Simulation summary

According to r2SCAN+rVV10, SiHMe(OEt)2 adsorbed on bare Cu(111) (coverage 0.67 per nm², intact) has an E_def(surface) of 0.05 eV, an E_def(adsorbate) of 0.08 eV, an interaction energy of adsorbate and substrate frozen in their adsorbed geometries of -1.31 eV and a nonlocal correlation contribution to the adsorption energy (dispersion) of -0.64 eV. At the rev-vdW-DF2 on r2SCAN+rVV10 geometries level, one HF molecule in amorphous SiO2 (at one cell's lowest site, centred 2.58 Å from the nearest atom of the undisturbed glass, closest contact H to O 1.67 Å) (remark: not checked against measurements; a learned potential made the glass) shows an insertion energy (from the gas phase, negative when bound) of -0.41 eV. At the r²SCAN level, a Zn atom (neighbours O at 1.95, 1.97, 2.05 and 2.09 Å; nearest metal Ga at 3.21 Å; 3.27 Å from the defect) at an O vacancy (charge +1; the missing O was bonded to 3 Ga; nearest metals Ga at 1.8 Å, Ga at 2.4 Å, Ga at 2.8 Å, Ga at 2.9 Å and Ga at 3.1 Å) in amorphous indium gallium zinc oxide with an atomic ratio of In:Ga:Zn = 1:4:1 (remark: not checked against measurements; a learned potential made the glass; the isotropic part lacks core polarization; this form is never the stable one in HSE06) shows an a_iso(⁶⁷Zn) of 1.3 MHz, a zinc-67 principal hyperfine parameter A of smallest magnitude of 0.0 MHz, a principal ⁶⁷Zn HFCC (middle in magnitude) of 1.4 MHz and a ⁶⁷Zn hyperfine tensor eigenvalue of greatest magnitude of 2.6 MHz. According to one-shot HSE06 on r2SCAN+rVV10 orbitals and geometries, a free-standing (001) film of 6 cation layers cut from monoclinic (P21/c) Hf0.5Zr0.5O2 (Hf and Zr in alternate planes, with 1 HF taken up on each face per 27 Å² cell) (remark: not checked against measurements; sensitive to the arrangement of H; the k-mesh can miss a band edge) has an electron affinity (E_vac − bulk EC), higher-E_vac face of 3.11 eV and an Eea relative to the bulk conduction-band edge (face with the lower vacuum energy) of 3.00 eV. According to r2SCAN + dilute-defect thermodynamics, antisite Rh on the Si sublattice in rhodium silicide (Pnma, No. 62) (remark: not checked against measurements) has an apparent activation energy of defect formation at 300 °C in the perfectly stoichiometric compound of 3.23 eV, an effective defect formation energy E_f,eff from the local Arrhenius slope of concentration at 300 °C, off-stoichiometric with 0.2 at.% excess Rh of 0.00 eV and an effective defect formation energy E_f,eff from the local Arrhenius slope of concentration at 300 °C, off-stoichiometric with 0.2 at.% excess Si of 6.21 eV. At the rev-vdW-DF2 level, Pt occupying a single Ru vacancy in CsCl-type RuSi, 2.2 Å below the mixed Ru–Si termination of the (110) surface shows a height of Pt relative to the top atomic plane of the clean surface of -2.21 Å, a Pt displacement from the ideal lattice site of 0.00 Å, a nearest-neighbor Pt–Si distance of 2.56 Å, a nearest-neighbor Pt–Ru distance of 2.85 Å, an atoms-in-molecules (AIM) charge of platinum of -1.00 e and a largest host-lattice atomic displacement u_max of 0.19 Å. At the harmonic transition-state theory on r2SCAN+rVV10//rev-vdW-DF2 level, CH₃C* → CH₂C* + H* on Ni(111) (remark: the same calculation in rev-vdW-DF2 missed its lab check on barriers) shows a log10(k1/s⁻¹), forward step, T = 200 °C of 4.7, a log10(k1/s⁻¹), forward step, T = 300 °C of 6.1, a log10(k1/s⁻¹), forward step, T = 400 °C of 7.0 and a lg(k_rev/s⁻¹) at 300 °C, site-normalised, unit coverages of 6.9. At the CCSD(T)//ωB97X-D3(BJ) level, the electron-impact fragmentation of AlHI₂ gas into the cation AlHI⁺ and the atomic anion I⁻ (remark: not checked against measurements) shows a thermodynamic energy threshold E_thr at 0 K of 7.61 eV. At the optB88-vdW//rev-vdW-DF2 level, the dissociation of adsorbed Ni(CH₃CH(CH₃)NCHCHNC(CH₃)CH₃) into adsorbed Ni and adsorbed CH₃CH(CH₃)NCHCHNC(CH₃)CH₃ on Al/Ni-terminated NiAl(110) (remark: the same calculation in rev-vdW-DF2 missed its lab check; an earlier saddle may be higher; the saddle is mainly another motion than the bond's breaking) shows a reaction barrier measured from the adsorbed reactant of 0.70 eV. According to HSE, a native O interstitial in bixbyite indium(III) oxide (net spin 1 μB at charge -1 and 0 μB at charge -2) (remark: one charge is never the lowest (negative U)) has an ε(−/2−) − Ev of 2.03 eV and an Ec − ε(−/2−) of 0.57 eV. According to HSE06-D3(BJ) on r2SCAN+rVV10 geometries, one H2O molecule on free-standing pristine monolayer InSe (remark: r2SCAN+rVV10 missed its lab check on the few such cases measured; an electronic state is unsure) has an E(in-pore minimum) − E(sheet) − E(free gas) of 1.00 eV. According to TASK on r2SCAN+rVV10 geometries, a shorted capacitor of polar (Pca21) Hf0.5Zr0.5O2 (111) between Al(111) electrodes (6 cation planes thick, ordered alloy, fcc Al strained to fit the film, abrupt single-domain model, polarization counted from cubic fluorite) (remark: the same calculation in HSE06 missed its lab check) has an n-type Schottky barrier with polarisation pointing away from the interface of 1.26 eV, an electron Schottky barrier height with polarization pointing toward the interface of 1.37 eV, a Schottky barrier for holes ΦBp (P away from the contact) of 4.06 eV and a p-type Schottky barrier with polarisation pointing towards the interface of 3.95 eV.